DFT results

## amorphous Al2O3 with 7.2 OH/nm², reaction O-[C4H12NSi]* + AlMe3 → O-AlMe2* + [C4H12NSi]Me (AlMe3 = trimethylaluminium) at a full inhibitor layer of bis(dimethylamino)dimethylsilane (bound by SiMe2(NMe2)2 + H* → SiC4H12N* + C2H7N; 1.8 per nm²), less one molecule per cell,, 1.11 nm² slab cell, gas phase at 10 Pa
transition-state theory on ωB97M-V//r2SCAN+rVV10 results
remark: not checked against measurements; from a constrained structure, not a true saddle; one patch of a glass that a learned potential made; other bonds change too; the slab has a lower form; with estimated vibrations
log10 of the rate constant from the adsorbed state in s⁻¹ at 250 °C: 0.1

## clean Ru(0001) surface, reaction HfCl4 → HfCl3* + Cl* at a full inhibitor layer of benzaldehyde (bound by benzaldehyde → C7H5O* + ½ H2; 2.5 per nm²), 1.57 nm² slab cell, gas phase at 10 Pa
transition-state theory on rev-vdW-DF2//r2SCAN+rVV10 results
remark: not checked against measurements; the inhibitors move aside, over an unknown barrier; with estimated vibrations
log10 of the rate constant from the adsorbed state in s⁻¹ at 250 °C: 1.0

## amorphous SiO2 surface with OH groups at a density of 4.1 nm⁻², following the adsorption step Ru(PhEt)(Et-chd) + O-H* → O-Ru(PhEt)(Et-chd·H)*, reaction Ru(PhEt)(Et-chd·H)* + H2 → RuH(PhEt)(Et-chd·H)* + H* (with that H on an atom that held the fragment), 1.45 nm² slab cell, gas phase at 10 Pa
transition-state theory on rev-vdW-DF2//r2SCAN+rVV10 results
remark: not checked against measurements; a lower path may exist; one patch of a glass that a learned potential made; other bonds change too; the precursor's own reaction is doubtful; the saddle may be that of another motion; the slab has a lower form; with estimated vibrations
log10 of the rate constant from the adsorbed state in s⁻¹ at 250 °C: 4.7

## clean Cu(111) surface, reaction [C4H10N]* + Ru(EtCp)2 → EtCp* + [C4H10N]Ru(EtCp) (Ru(EtCp)2 = bis(ethylcyclopentadienyl)ruthenium) at a full inhibitor layer of butylamine (bound by BuNH2 → C4H10N* + ½ H2; 6.1 per nm²), 1.48 nm² slab cell, gas phase at 10 Pa
transition-state theory on rev-vdW-DF2//r2SCAN+rVV10 results
remark: not checked against measurements; a surface atom is drawn up, over an unknown barrier; an inhibitor lifts off the surface, over an unknown barrier; from a constrained structure, not a true saddle; with estimated vibrations
log10 of the rate constant from the adsorbed state in s⁻¹ at 250 °C: -38.8

## clean W(110) surface, reaction SiMe3Cl → SiMe3* + Cl* (SiMe3Cl = chlorotrimethylsilane), 1.13 nm² slab cell, gas phase at 10 Pa
transition-state theory on rev-vdW-DF2//r2SCAN+rVV10 results
remark: this method missed its lab check on sticking probabilities
log10 of the rate constant from the adsorbed state in s⁻¹ at 250 °C: 7.4

## amorphous WO3 with 4.1 OH per nm² (a model of tungsten's native oxide), reaction [C4H9O3P]H* + Ru(EtCp)2 → [C4H9O3P]Ru(EtCp)* + EtCpH (Ru(EtCp)2 = bis(ethylcyclopentadienyl)ruthenium) at a full inhibitor layer of butylphosphonic acid (bound by BuPO3H2 + OH* → PC4H10O3* + H2O; 1.4 per nm²), less one molecule per cell,, 1.46 nm² cell, gas at 10 Pa
transition-state theory on HSE06-D3(BJ)//r2SCAN+rVV10 results
remark: not checked against measurements; one patch of a glass that a learned potential made; with estimated vibrations
log10 of the rate constant from the adsorbed state in s⁻¹ at 250 °C: -11.4

## amorphous Si3N4 with 4.3 NH2 and 4.3 NH per nm², reaction N-H* + Ru(tmm)(CO)3 → N-Ru(CO)3(tmm·H)* (Ru(tmm)(CO)3 = tricarbonyl(trimethylenemethane)ruthenium) at a full inhibitor layer of trichloro(propyl)silane (bound by Si(nPr)Cl3 + H* → SiC3H7Cl2* + HCl; 2.6 per nm²), 1.16 nm² cell, gas at 10 Pa
transition-state theory on HSE06-D3(BJ)//r2SCAN+rVV10 results
remark: not checked against measurements; a higher saddle may lie on the way; from a constrained structure, not a true saddle; its edge-sharing tetrahedra may be unusually reactive; one patch of a glass that a learned potential made; the slab has a lower form; with estimated vibrations
log10 of the rate constant from the adsorbed state in s⁻¹ at 250 °C: -15.7

## amorphous HfO2 with 6.7 OH/nm², reaction [C2H3O2]* + Hf(MeCp)2Me(OMe) → Me* + [C2H3O2]Hf(MeCp)2(OMe)* (Hf(MeCp)2Me(OMe) = methoxo(methyl)bis(methylcyclopentadienyl)hafnium) at a full inhibitor layer of acetic acid (bound by AcOH + OH* → C2H3O2* + H2O; 6.7 per nm²), less one molecule per cell,, 1.19 nm² slab cell, gas phase at 10 Pa
transition-state theory on HSE06-D3(BJ)//r2SCAN+rVV10 results
remark: not checked against measurements; one patch of a glass that a learned potential made; with estimated vibrations
log10 of the rate constant from the adsorbed state in s⁻¹ at 250 °C: -7.7

## bare Mo(110), reaction Mo(CO)6 → Mo(CO)5* + CO* at a full inhibitor layer of C6H6 (bound by C6H6 → C6H5* + ½ H2; 2.6 per nm²), 1.54 nm² cell, gas at 10 Pa
transition-state theory on optB88-vdW//r2SCAN+rVV10 results
remark: not checked against measurements; from a constrained structure, not a true saddle; the inhibitors move aside, over an unknown barrier; the rate leaves out the wait in a deeper state, so may be far too fast; the top may be a constrained point on the way into the layer; with estimated vibrations
log10 of the rate constant from the adsorbed state in s⁻¹ at 250 °C: 4.9

## a-MoO3 surface (4.1 OH nm⁻²) representing the native oxide of molybdenum, reaction [C6H5N]H* + MoO2Cl2 → [C6H5N]MoO2Cl* + HCl at a full inhibitor layer of aniline (bound by aniline + OH* → C6H6N* + H2O; 2.7 per nm²), less one molecule per cell,, 1.46 nm² slab cell, gas phase at 10 Pa
transition-state theory on HSE06-D3(BJ)//r2SCAN+rVV10 results
remark: not checked against measurements; a structure isn't fully relaxed; from a constrained structure, not a true saddle; one patch of a glass that a learned potential made; with estimated vibrations
log10 of the rate constant from the adsorbed state in s⁻¹ at 400 °C: 0.9

## clean TiN(100), reaction [C6H6N]* + Mo(C6H6)2 → [C6H6N]Mo(C6H6)* + C6H6 at a full inhibitor layer of aniline (bound by aniline → C6H6N* + ½ H2; 4.5 per nm²), 1.78 nm² slab cell, gas phase at 10 Pa
transition-state theory on rev-vdW-DF2//r2SCAN+rVV10 results
remark: not checked against measurements; a structure isn't fully relaxed; from a constrained structure, not a true saddle; with estimated vibrations
log10 of the rate constant from the adsorbed state in s⁻¹ at 250 °C: -43.3

## amorphous Ta2O5 with 4.7 OH/nm², reaction [C2H3O2]* + MoCl5 → Cl* + [C2H3O2]MoCl4* at a full inhibitor layer of acetic acid (bound by AcOH + OH* → C2H3O2* + H2O; 3.9 per nm²), less one molecule per cell,, 1.27 nm² slab cell, gas phase at 10 Pa
transition-state theory on rev-vdW-DF2//r2SCAN+rVV10 results
remark: not checked against measurements; a higher saddle may lie on the way; an unconfirmed saddle; one patch of a glass that a learned potential made; other bonds change too; the slab has a lower form; with estimated vibrations
log10 of the rate constant from the adsorbed state in s⁻¹ at 400 °C: 9.1